crystal & symmetry & system & functional & remark & result \\
\hline
0.5 ML O(3-fold hollow)/Mo(110)-(2×1) & - & C atom (bonded to 2 O and C) of intact adsorbed EtCOOH, θ = 0.89 nm⁻² & RPBE ΔSCF on r2SCAN+rVV10 geometries & not checked against measurements & shift in carbon 1s binding energy from that of C bonded to 2 O and C in propionic acid vapor, once the pre-adsorption surface work function is added -2.45 eV \\
InGaZnO4 (amorphous) & - & O atom (bonded to 2 In and 1 Ga at 1.85 to 2.19 Å) (the lower in coupling of 2 such), melt-quench model no. 1, without defects & HSE06 on r2SCAN geometries & such values missed their lab check; a learned potential made the glass & nuclear quadrupole coupling constant C_Q of ¹⁷O 4.40 MHz \\
zirconium carbide (ZrC) & Fm-3m & glide on (111) with slip vector 1/6[-1-12] & DFT-r2SCAN & - & Burgers vector magnitude of the slip 1.924 Å \\
O interstitial in amorphous In-Ga-O (In:Ga = 1:5) & - & peroxide dumbbell when relaxed at charge 0, O–Ga bonds of 1.97/2.01 Å at one end and 1.92/2.02 Å at the other, εF at CBM, vs. ½O2 & DFT-HSE06 & a learned potential made the glass; not checked against measurements, and a related check on crystals missed; one site in one model & formation energy in charge state 0 0.98 eV; formation energy in charge state -2 -1.57 eV \\